Simulation summary

Experimentally, Ca3Al2Si3O12 (Ia-3d) has a static permittivity of 7.6 (grossularite garnet). With DFT-r2SCAN, we obtain for Ca3Al2Si3O12 (space group Ia-3d) a static dielectric constant κ of 8.6. Calculations on trigonal Pd$_{2}$ZrO$_{6}$ (space group P-31m) with DFT-r2SCAN yield a static dielectric constant κ of 22.9. Calculations on trigonal Ca$_{2}$In$_{2}$S$_{5}$ (space group P-3m1) with r2SCAN and r2SCAN+rVV10 yield a static dielectric constant κ of 10.9. With r2SCAN and r2SCAN+rVV10, we obtain for orthorhombic GeS$_{2}$ (space group Fdd2) a static dielectric constant κ of 7.0. Calculations on BaSr2CoO5 (space group I4/mcm) with r2SCAN+U and HSE06 yield a static dielectric constant κ of 18.1. When Ca4Nb2O9 (phase not stated) is measured, the static permittivity is 28 (ceramic, at microwave frequency). Calculations on monoclinic Ca$_{4}$Nb$_{2}$O$_{9}$ (space group P2$_{1}$/c) with DFT-r2SCAN yield a static dielectric constant κ of 35.9. Measurements on La2Zr2O7 (Fd-3m) find a static permittivity of 25 (ceramic). With DFT-r2SCAN, we obtain for monoclinic La$_{2}$Zr$_{2}$O$_{7}$ (space group C2/m) a static dielectric constant κ of 11.9. Calculations on α-SrAl$_{2}$O$_{4}$ with DFT-r2SCAN yield a static dielectric constant κ of 8.8.